{"compound": "alpha-BeBr2", "system": "selenium at the bromine position, 1 of 20 replaced", "method": "optB88-vdW", "total magnetization of the cell [Bohr magnetons]": 1, "largest on-site spin moment [Bohr magnetons]": 0.478}
{"compound": "Nb2W5TaC6", "space_group": "Pm", "method": "PET-OMat-S (machine-learned potential)", "average volume per atom [Å³ per atom]": 11.8}
{"compound": "MgLi2 (100) surface", "space_group": "Cmcm", "system": "12.2 Å thick film", "method": "DFT-PBE", "E_surf [J/m^2]": 0.60}
{"compound": "TiHf3Se8", "space_group": "P2/m", "system": "bromine at the selenium position (site 3 of 4), 1 of 16 replaced", "method": "PBE+D3(BJ)", "a [Å]": 6.336, "unit-cell edge length b [Å]": 3.660, "length of lattice vector c [Å]": 12.14, "average nearest-neighbor distance at the 3-coordinate dopant site [Å]": 2.770, "lattice volume change on a per-atom basis [%]": 0.476}
{"compound": "Mo4S5Te3", "space_group": "Pm", "method": "PET-MAD-S 1.6+D3(BJ) (machine-learned potential)", "average volume per atom [Å³ per atom]": 20.7}
{"compound": "FeNi4", "space_group": "C2/m", "method": "EAM (force field)", "lowest Γ-point phonon frequency excluding acoustic modes (imaginary reported as negative) [cm⁻¹]": 193.3}
{"compound": "AlGa5PAs5", "space_group": "Pm", "system": "germanium at the gallium position (site 1 of 5), 1 of 10 replaced", "method": "DFT-PBE", "a [Å]": 7.029, "unit-cell edge length b [Å]": 4.058, "length of lattice vector c [Å]": 9.910, "average nearest-neighbor distance at the 4-coordinate dopant site [Å]": 2.521, "lattice volume change on a per-atom basis [%]": 1.442}
{"compound": "zircon-type YAsO4", "space_group": "I41/amd", "system": "(110) surface, 5.0 Å film", "method": "HSE06@PBE", "calculated energy band gap [eV]": 5.50}
{"compound": "RuZrPbSrO6", "space_group": "I-4", "method": "MACE-MPA-0 (machine-learned potential)", "E_f [eV per atom]": -2.26}
{"compound": "MnTe", "space_group": "P-3m1", "system": "neutral native tellurium interstitial, 36-atom cell, Mn-rich growth conditions", "method": "DFT-PBE", "remark": "doubtful: it includes the strain energy of another functional's geometry", "defect formation enthalpy ΔHf [eV]": 4.20}
{"compound": "TiKRbCl6", "space_group": "F-43m", "method": "PET-MAD-S 1.6 (machine-learned potential)", "E_f [eV per atom]": -2.11}
{"compound": "Sn3GeTe3Se", "space_group": "R3m", "method": "PET-OMat-S (machine-learned potential)", "isotropic shear modulus μ (Hill approximation) [GPa]": 15.08, "Young's modulus (Voigt–Reuss–Hill average) [GPa]": 38.33, "c11 [GPa]": 53.00, "c12 [GPa]": 14.46, "c13 [GPa]": 22.02, "c33 [GPa]": 32.16}
{"compound": "SnHfS2Se2", "space_group": "Pm", "system": "isolated sheet, 2L", "method": "DFT (LDA)", "cleaving energy [J/m^2]": 0.26}
{"compound": "As2STe2 (010) surface", "space_group": "Cm", "system": "3.9 Å thick film", "method": "DFT (LDA)", "E_vac − E_CBM [eV]": 4.38}
{"compound": "Zr2SrBaO6 (100) surface", "space_group": "I-42m", "system": "5.8 Å thick film", "method": "DFT-PBEsol", "E_vac − E_CBM [eV]": 1.38}
{"compound": "AlY2Si2", "space_group": "C2/m", "system": "arsenic at the silicon position, 1 of 14 replaced", "method": "DFT-PBEsol", "remark": "doubtful: it includes the strain energy of another functional's geometry", "ΔE_sub [eV]": -0.70}
{"compound": "Cd5SeTe4", "space_group": "R3m", "system": "antimony at the tellurium position (site 4 of 4), 25% Sb substitution", "method": "DFT-PBE", "calculated E_gap (HOMO-LUMO) [eV]": 0.000}
{"compound": "Ta2Se5", "space_group": "Pbam", "system": "neutral selenium vacancy (site 1 of 3), supercell size: 28 atoms", "method": "DFT-PBEsol", "average nearest-neighbor outward relaxation at the defect site [Å]": 0.062, "maximum host-atom displacement [Å]": 0.808}
{"compound": "SnSi5", "space_group": "Pm", "method": "MACE-MPA-0 (machine-learned potential)", "isotropic shear modulus μ (Hill approximation) [GPa]": 37.05, "Young's modulus (Voigt–Reuss–Hill average) [GPa]": 96.12, "largest normal-mode wavenumber at the simulation cell's Brillouin-zone center [cm⁻¹]": 419.3}
{"compound": "Al6CoIr5 (010) surface", "space_group": "Cmmm", "system": "6.4 Å thick film", "method": "PET-OMat-S (machine-learned potential)", "E_surf [J/m^2]": 1.83}
{"compound": "willemite-II Si3N4", "system": "neutral nitrogen vacancy, 28-atom cell, N-rich growth conditions", "method": "DFT-PBE", "remark": "doubtful: it includes the strain energy of another functional's geometry", "defect formation enthalpy ΔHf [eV]": 4.95}
{"compound": "AlRu2Nb (110) surface", "space_group": "Fm-3m", "system": "4.3 Å thick film", "method": "MACE-MPA-0 (machine-learned potential)", "E_surf [J/m^2]": 2.28}
{"compound": "IrTiSi2", "space_group": "Pmc2_1", "method": "DFT-PBEsol", "a [Å]": 3.824, "unit-cell edge length b [Å]": 4.642, "length of lattice vector c [Å]": 6.282, "mass density [g/cm3]": 8.824, "mean distance to the closest neighbouring atom [Å]": 2.393, "separation of the closest pair of atoms [Å]": 2.388}
{"compound": "hexagonal GaP (10-10) surface", "system": "6.6 Å thick film", "method": "DFT (LDA)", "ionization energy [eV]": 5.44, "experimental value": "GaP (F-43m): ionisation energy 6.01 eV"}
{"compound": "CoBr2", "system": "isolated sheet", "method": "MS2", "E_vac − E_CBM [eV]": 5.00}
{"compound": "WGeSi", "space_group": "Cm", "system": "arsenic at the silicon position (next to 5 Ge and 5 W), 1 of 12 replaced", "method": "DFT-r2SCAN", "density of states N(E) averaged over approximately EF ± 0.4 eV [states/eV per atom]": 0.176}
{"compound": "CdMgSe2 (11-20) surface", "space_group": "R3m", "system": "4.3 Å thick film", "method": "WC", "remark": "doubtful: it includes the strain energy of another functional's geometry", "E_surf [J/m^2]": 0.35}
{"compound": "cubic CsO4Cl (001) surface", "system": "8.1 Å thick film", "method": "DFT-r2SCAN", "E_surf [J/m^2]": 0.07}
{"compound": "cubic SrF2", "space_group": "Fm-3m", "system": "(311) surface, 5.3 Å film", "method": "DFT (LDA)", "remark": "doubtful: it includes the strain energy of another functional's geometry", "E_surf [J/m^2]": 1.02, "experimental value": "SrF2 (fluorite, Fm-3m): surface energy 0.356 J/m² (controlled cleavage)"}
{"compound": "CuLaSbO (100) surface", "space_group": "P4/nmm", "system": "8.2 Å thick film", "method": "DFT-PBE", "density of states N(E) averaged over approximately EF ± 0.2 eV [states/eV per atom]": 0.381}
{"compound": "AlInScN3", "space_group": "P3m1", "method": "SevenNet-0+D3(BJ) (machine-learned potential)", "c44 [GPa]": 89.20, "Poisson's ratio (Voigt–Reuss–Hill average)": 0.303, "longitudinal acoustic velocity (polycrystalline average) [km/s]": 7.176, "transverse acoustic velocity vT in polycrystalline form [km/s]": 3.813, "Debye temperature (elastic) [K]": 574.3}
{"compound": "Zr2N", "space_group": "P42/mnm", "method": "DFT-PBEsol", "density of states N(E) averaged over approximately EF ± 0.2 eV [states/eV per atom]": 0.511}